Computed values

- ferrosilite (FeSiO3) (Pbca): PBE0 local spin moment on Fe 3.49 Bohr magnetons